Simulation summary

At the r²SCAN+rVV10 shifted to the HSE06 gap level, K2Ge2Se5 (P21/m) shows a direct optical absorption onset E_onset at 1 μm⁻¹ of 3.08 eV, a computed absorption onset relative to the band gap of 0.15 eV, a direct optical absorption onset E_onset at 10 μm⁻¹ of 3.34 eV, a 589 nm absorption coefficient due to k-conserving transitions of 0.00 per μm and an ideal solar cell efficiency η (thickness L = 0.5 μm, direct absorption) of 3.8 %.
At the r²SCAN+rVV10 shifted to the HSE06 gap level, Th2H2TeSe2 (R-3m) shows a direct optical absorption onset E_onset at 1 μm⁻¹ of 3.20 eV, a computed absorption onset relative to the band gap of 0.16 eV, a direct optical absorption onset E_onset at 10 μm⁻¹ of 3.38 eV, a 589 nm absorption coefficient due to k-conserving transitions of 0.00 per μm and an ideal solar cell efficiency η (thickness L = 0.5 μm, direct absorption) of 2.6 %.
At the r²SCAN+rVV10 shifted to the HSE06 gap level, C14H12Cl6Si2 (P-1, triclinic) shows a direct optical absorption onset E_onset at 1 μm⁻¹ of 5.23 eV, a computed absorption onset relative to the band gap of 0.09 eV, a direct optical absorption onset E_onset at 10 μm⁻¹ of 5.30 eV, a 589 nm absorption coefficient due to k-conserving transitions of 0.00 per μm and an ideal solar cell efficiency η (thickness L = 0.5 μm, direct absorption) of 0.0 %.
According to r²SCAN shifted to the HSE06 gap + spin-orbit coupling, Tl3WO3F3 (R3, rhombohedral) has a direct optical absorption onset E_onset at 1 μm⁻¹ of 4.42 eV, a computed absorption onset relative to the band gap of 0.43 eV, a direct optical absorption onset E_onset at 10 μm⁻¹ of 4.51 eV, a 589 nm absorption coefficient due to k-conserving transitions of 0.00 per μm and an ideal solar cell efficiency η (thickness L = 0.5 μm, direct absorption) of 0.0 %.